First-principles data

Calculations on C26H24Br2CoN4O8 in P-1, No. 2 with r²SCAN+rVV10 yield a number of electrons in occupied 2p states per C atom of 2.5, an occupied C 2p band center relative to the valence band maximum of -5.85 eV, a number of electrons in occupied 2p states per O atom of 4.8, an occupied O 2p band center relative to the valence band maximum of -4.50 eV, a number of electrons in occupied 4p states per Br atom of 5.0 and an occupied Br 4p band center relative to the valence band maximum of -3.22 eV. Calculations on the 121Sb Mössbauer resonance in V2Pd9Sb in P4/mmm, No. 123 with r²SCAN yield a Sb isomer shift relative to InSb of 0.76 mm/s. Calculations on SrRh2Zn9 in I41/amd with r²SCAN yield a maximum ρλ over the transport axes of 18.7 ×10⁻¹⁶ Ω m². With r²SCAN, we obtain for K2PaTe3O12 in R-3m, No. 166 a number of electrons in occupied 5s states per Te atom of 0.8, an EF-referenced center of mass of the occupied Te 5s partial DOS of -11.13 eV, a number of electrons in occupied 5p states per Te atom of 1.2, an EF-referenced center of mass of the occupied Te 5p partial DOS of -7.90 eV, a number of electrons in occupied 2p states per O atom of 4.8 and an EF-referenced center of mass of the occupied O 2p partial DOS of -4.70 eV. Calculations on Ni2PtGe in P4/mmm, No. 123 with r²SCAN yield a Fermi-level DOS projected onto Ni 3d orbitals (per eV per Ni atom) of 0.53, a Fermi-level DOS projected onto Pt 5d orbitals (per eV per Pt atom) of 0.28, a Fermi-level DOS projected onto Ge 4s orbitals (per eV per Ge atom) of 0.001 and a Fermi-level DOS projected onto Ge 4p orbitals (per eV per Ge atom) of 0.091. Calculations on SrPuRuO6 in P-31c, No. 163 with r²SCAN yield an energy offset ΔE to the next same-spin valence band of 0.00 eV. Calculations on BaAgAuSb2 in I-4m2, No. 119 with r²SCAN+rVV10 yield an average volume of barium atoms by Bader partitioning of 27.8 Å3, an average volume of silver atoms by Bader partitioning of 22.1 Å3, an average volume of gold atoms by Bader partitioning of 26.7 Å3 and an average volume of antimony atoms by Bader partitioning of 29.1 Å3. Calculations on BaMgIn2Al in I-4m2, No. 119 with r²SCAN yield a 400–700 nm absorption cross section per volume of a sphere in water in the small-particle limit of 13 μm²/μm³ and a 700–1350 nm absorption cross section per volume of a sphere in water in the small-particle limit of 5.3 μm²/μm³. With r²SCAN, we obtain for Sr2La2MgTi3O12 in P1, No. 1 a mean atoms-in-molecules (AIM) charge on Sr of 1.62 e, a mean atoms-in-molecules (AIM) charge on La of 2.16 e, a mean atoms-in-molecules (AIM) charge on Mg of 1.75 e, a mean atoms-in-molecules (AIM) charge on Ti of 2.32 e and a mean atoms-in-molecules (AIM) charge on O of -1.36 e. Calculations on NaAcTe2O8 in I-4, No. 82 with r²SCAN shifted to the HSE06 gap yield a direct absorption edge (α = 1 μm⁻¹) of 4.32 eV, a theoretical offset of the absorption onset above the band gap of 0.03 eV, a direct absorption edge (α = 10 μm⁻¹) of 4.83 eV, an α_direct at λ = 589 nm of 0.00 per μm and an ideal PCE at 0.5 μm absorber thickness (direct transitions only) of 0.0 %. Calculations on Sr5SiO4Br6 in C2/c with r²SCAN yield an atomic volume of 24 A^3/atom. With r²SCAN, we obtain for Cu3O2(BO3) in P21/c, No. 14 an energy offset ΔE to the next same-spin valence band of 0.02 eV. Calculations on CsAcAu2Sb2 in P-3m1 with HSE yield a theoretical fundamental gap including spin–orbit effects of 0.00 eV. With r²SCAN, we obtain for Sc4AsS3 in Cmmm, No. 65 an average imaginary part of the interband relative permittivity (800–2500 nm) of 3.9. With r²SCAN, we obtain for LiCrUSe4 in Imma, No. 74 a magnitude of the spin contribution to the chromium magnetic moment in the presence of SOC of 3.00 μB, a magnitude of the spin contribution to the uranium magnetic moment in the presence of SOC of 1.91 μB and a net spin moment with SOC of 4.92 μB per formula unit. Calculations on RbBa(CO3)2 in C2/c, No. 15 with r²SCAN yield an atomic volume of 17 A^3/atom. Calculations on CaSnN2 in I-42d, No. 122 with r²SCAN yield an EFG Vzz (Ca) of 5.51 ×10²¹ V/m², a ηQ(Ca) of 0.00, a magnitude of e²qQ/h at the Ca site of 5.43 MHz, a highest Ca NQR frequency of 1.16 MHz, an EFG Vzz (Sn) of 8.17 ×10²¹ V/m² and a ηQ(Sn) of 0.00. With r²SCAN+rVV10, we obtain for Y6Bi3Sb2Te in C2/m a CIELAB lightness of 69, a CIELAB a* (+ red, − green) of 0.00, a b* of 1 and a C*ab of 1. Calculations on Ca8Pd2Au3 in Cmmm with r²SCAN yield a formation energy per atom of -0.6 eV atom⁻¹. With r²SCAN, we obtain for CaZn3Ga2 in Immm, No. 71 a theoretical VBM–CBM gap of 0.0 eV. With r²SCAN, we obtain for Ba6RhZn2 in P21/c, No. 14 a magnetic moment of 0.0 μ_B/atom. With r²SCAN, we obtain for CeFe4Al8 in I4/mmm, No. 139 a magnetic polarization J of 0.018 T and a P(EF) of 1 %. With r²SCAN, we obtain for YRh3Ge2 in P63/mmc an atomic volume of 16 A^3/atom. With r²SCAN, we obtain for PbCuScSe3 in Cmcm, No. 63 a convex hull distance ΔE_hull of 2 meV/atom, a cohesive energy of 4.14 eV atom⁻¹, a theoretical density of 6.80 g cm⁻³ and a formation energy per atom including spin-orbit coupling of -1.044 eV atom⁻¹. Calculations on CuCoAlO4 in P4122, No. 91 with r²SCAN+U yield a B/G of 2.36, a compressional wave velocity of 7.73 km s⁻¹, a transverse sound velocity of 4.03 km s⁻¹, a mean acoustic wave velocity of 4.50 km s⁻¹, a θ_Debye of 627 K and a κ_min of 1.9 W m⁻¹ K⁻¹. With r²SCAN, we obtain for CaLaPt2As2 in P-3m1, No. 164 an intensity reflection coefficient at 450 nm of 32 %, an intensity reflection coefficient at 550 nm of 35 %, an intensity reflection coefficient at 633 nm of 44 % and an intensity reflection coefficient at 650 nm of 46 %. With HSE, we obtain for VCr2Ga in P42/mmc a theoretical VBM–CBM gap of 0.0 eV. With r²SCAN+rVV10, we obtain for Tl3USb2Se6 in C2/m, No. 12 a magnitude of the spin contribution to the uranium magnetic moment in the presence of SOC of 2.41 μB. Calculations on Pd2AgGa6 in C2/m with r²SCAN yield an elastic modulus c44 of 22.4 GPa, an elastic modulus c55 of 44.9 GPa, an elastic modulus c66 of 49.2 GPa, an elastic modulus c15 of -49.1 GPa, an elastic modulus c25 of -5.1 GPa and an elastic modulus c35 of -27.7 GPa. Calculations on Hf5Ti in Imm2 with r²SCAN yield a Drude plasma frequency of 3.03 eV, a square root of the mean-square Fermi velocity of 3.29 ×10⁵ m/s, a resistivity–mean free path product (ρλ) of 18.9 ×10⁻¹⁶ Ω m², a lowest free-carrier plasma energy of 2.95 eV, a Drude plasma energy (maximum over directions) of 3.07 eV and a product of bulk resistivity and mean free path (ρ0λ) along the optimal axis of 18.1 ×10⁻¹⁶ Ω m². Calculations on Bi2OS2 in C2/m, No. 12 with r²SCAN+rVV10 shifted to the HSE06 gap yield a theoretical offset of the absorption onset above the band gap of 0.15 eV, a direct absorption edge (α = 10 μm⁻¹) of 2.84 eV, an α_direct at λ = 589 nm of 0.00 per μm and an ideal PCE at 0.5 μm absorber thickness (direct transitions only) of 16.8 %. Calculations on Mn2FeIr in I-4m2, No. 119 with r²SCAN yield an atomic volume of 13 A^3/atom.